r2SCAN gives low-temperature La2WO6 an average partial charge on lanthanum by Bader partitioning of 2.21 e, an average partial charge on tungsten by Bader partitioning of 3.11 e and an average partial charge on oxygen by Bader partitioning of -1.25 e.
r²SCAN+U predicts that Na2MnF5 in P21/c has an average partial charge on sodium by Bader partitioning of 0.91 e, an average partial charge on manganese by Bader partitioning of 2.04 e and an average partial charge on fluorine by Bader partitioning of -0.77 e.
r2SCAN predicts that rhombohedral Mg2Au4ZnIn in R-3m has an average partial charge on magnesium by Bader partitioning of 1.64 e, an average partial charge on gold by Bader partitioning of -1.10 e, an average partial charge on zinc by Bader partitioning of 0.55 e and an average partial charge on indium by Bader partitioning of 0.58 e.
r2SCAN predicts that orthorhombic Y5In3 in Cmmm has an average partial charge on yttrium by Bader partitioning of 1.20 e and an average partial charge on indium by Bader partitioning of -1.99 e.
r²SCAN+U predicts that tetragonal K2NaCrO4 in I-4 has an average partial charge on potassium by Bader partitioning of 0.85 e, an average partial charge on sodium by Bader partitioning of 0.88 e, an average partial charge on chromium by Bader partitioning of 2.07 e and an average partial charge on oxygen by Bader partitioning of -1.16 e.
r²SCAN+rVV10 gives chalcopyrite LiInTe2 in I-42d an average partial charge on lithium by Bader partitioning of 0.87 e, an average partial charge on indium by Bader partitioning of 0.86 e and an average partial charge on tellurium by Bader partitioning of -0.87 e.
r2SCAN gives tetragonal CaMo2Ge2C in P4/mmm an average partial charge on calcium by Bader partitioning of 1.43 e, an average partial charge on molybdenum by Bader partitioning of 0.73 e, an average partial charge on germanium by Bader partitioning of -0.71 e and an average partial charge on carbon by Bader partitioning of -1.48 e.
r2SCAN predicts that orthorhombic ErFe5P3 in Pnma has an average partial charge on erbium by Bader partitioning of 1.62 e, an average partial charge on iron by Bader partitioning of 0.41 e and an average partial charge on phosphorus by Bader partitioning of -1.22 e.
r2SCAN gives RbLi2F3 in I4/mmm an average partial charge on rubidium by Bader partitioning of 0.88 e, an average partial charge on lithium by Bader partitioning of 0.91 e and an average partial charge on fluorine by Bader partitioning of -0.90 e.
r²SCAN+rVV10 gives trigonal RbMgRhCl6 in P312 an average partial charge on rubidium by Bader partitioning of 0.89 e, an average partial charge on magnesium by Bader partitioning of 1.73 e, an average partial charge on rhodium by Bader partitioning of 1.04 e and an average partial charge on chlorine by Bader partitioning of -0.61 e.
r2SCAN gives tetragonal Pt3AuZn2 in P4/mmm an average partial charge on platinum by Bader partitioning of -0.47 e, an average partial charge on gold by Bader partitioning of 0.03 e and an average partial charge on zinc by Bader partitioning of 0.69 e.
r²SCAN+rVV10 predicts that monoclinic CsNaMgTe2 in C2/m has an average partial charge on cesium by Bader partitioning of 0.78 e, an average partial charge on sodium by Bader partitioning of 0.81 e, an average partial charge on magnesium by Bader partitioning of 1.60 e and an average partial charge on tellurium by Bader partitioning of -1.59 e.
r2SCAN predicts that orthorhombic BiSc5Se4 in Immm has an average partial charge on bismuth by Bader partitioning of -1.58 e, an average partial charge on scandium by Bader partitioning of 1.57 e and an average partial charge on selenium by Bader partitioning of -1.57 e.
r2SCAN predicts that Sr2TiRh4As3 in P-4m2 has an average partial charge on strontium by Bader partitioning of 1.36 e, an average partial charge on titanium by Bader partitioning of 1.32 e, an average partial charge on rhodium by Bader partitioning of -0.66 e and an average partial charge on arsenic by Bader partitioning of -0.46 e.
r2SCAN gives Mg3CuGa3Ge2 in P-62m an average partial charge on magnesium by Bader partitioning of 1.61 e, an average partial charge on copper by Bader partitioning of -0.99 e, an average partial charge on gallium by Bader partitioning of -0.18 e and an average partial charge on germanium by Bader partitioning of -1.64 e.
r2SCAN gives tetragonal Pd12Cu3Al in P4/mmm an average partial charge on palladium by Bader partitioning of -0.23 e, an average partial charge on copper by Bader partitioning of 0.31 e and an average partial charge on aluminum by Bader partitioning of 1.84 e.
r2SCAN gives hexagonal Hf2MoB6 in P6/mmm an average partial charge on hafnium by Bader partitioning of 1.70 e, an average partial charge on molybdenum by Bader partitioning of 0.93 e and an average partial charge on boron by Bader partitioning of -0.72 e.
r2SCAN gives monoclinic PbCr5S8 in C2/m an average partial charge on lead by Bader partitioning of 0.76 e, an average partial charge on chromium by Bader partitioning of 1.39 e and an average partial charge on sulfur by Bader partitioning of -0.96 e.
r2SCAN gives Y5Ni2Al in I4/mcm an average partial charge on yttrium by Bader partitioning of 1.29 e, an average partial charge on nickel by Bader partitioning of -1.99 e and an average partial charge on aluminum by Bader partitioning of -2.41 e.
r2SCAN predicts that orthorhombic Sm2Ni2In in Cmmm has an average partial charge on samarium by Bader partitioning of 1.37 e, an average partial charge on nickel by Bader partitioning of -0.95 e and an average partial charge on indium by Bader partitioning of -0.84 e.
r2SCAN predicts that hexagonal La2Pd2GeP in P-6m2 has an average partial charge on lanthanum by Bader partitioning of 1.65 e, an average partial charge on palladium by Bader partitioning of -0.75 e, an average partial charge on germanium by Bader partitioning of -0.71 e and an average partial charge on phosphorus by Bader partitioning of -1.07 e.
r²SCAN+rVV10 gives BaGa2I6 in R3 an average partial charge on barium by Bader partitioning of 1.52 e, an average partial charge on gallium by Bader partitioning of 0.73 e and an average partial charge on iodine by Bader partitioning of -0.50 e.
r²SCAN+rVV10 predicts that monoclinic PbH2F6 in C2/c has an average partial charge on lead by Bader partitioning of 2.52 e, an average partial charge on hydrogen by Bader partitioning of 0.76 e and an average partial charge on fluorine by Bader partitioning of -0.67 e.
r2SCAN predicts that orthorhombic Nb3Ni4Ge4 in Immm has an average partial charge on niobium by Bader partitioning of 1.16 e, an average partial charge on nickel by Bader partitioning of -0.34 e and an average partial charge on germanium by Bader partitioning of -0.53 e.
r2SCAN predicts that Rb3NaSi4 in P21/c has an average partial charge on rubidium by Bader partitioning of 0.74 e, an average partial charge on sodium by Bader partitioning of 0.80 e and an average partial charge on silicon by Bader partitioning of -0.76 e.
r2SCAN predicts that monoclinic ScPd2Zn2 in C2/m has an average partial charge on scandium by Bader partitioning of 1.62 e, an average partial charge on palladium by Bader partitioning of -0.88 e and an average partial charge on zinc by Bader partitioning of 0.07 e.
r2SCAN gives monoclinic RuPS in P21/c an average partial charge on ruthenium by Bader partitioning of 0.43 e, an average partial charge on phosphorus by Bader partitioning of 0.09 e and an average partial charge on sulfur by Bader partitioning of -0.52 e.
r²SCAN+rVV10 gives monoclinic InAl2SnSe6 in C2/c an average partial charge on indium by Bader partitioning of 1.27 e, an average partial charge on aluminum by Bader partitioning of 2.23 e, an average partial charge on tin by Bader partitioning of 1.17 e and an average partial charge on selenium by Bader partitioning of -1.15 e.
r2SCAN predicts that orthorhombic dibarium germanate in Pnma has an average partial charge on barium by Bader partitioning of 1.61 e, an average partial charge on germanium by Bader partitioning of 2.36 e and an average partial charge on oxygen by Bader partitioning of -1.39 e.
r²SCAN+rVV10 gives C32H20Cl4F6N4NiS2 in P-1 an average partial charge on fluorine by Bader partitioning of -0.67 e.
r²SCAN+rVV10 predicts that monoclinic TlSrNbS4 in P21/m has an average partial charge on thallium by Bader partitioning of 0.69 e, an average partial charge on strontium by Bader partitioning of 1.56 e, an average partial charge on niobium by Bader partitioning of 1.89 e and an average partial charge on sulfur by Bader partitioning of -1.03 e.
r²SCAN+rVV10 gives monoclinic CsAgCl4 in C2/c an average partial charge on cesium by Bader partitioning of 0.88 e, an average partial charge on silver by Bader partitioning of 0.94 e and an average partial charge on chlorine by Bader partitioning of -0.45 e.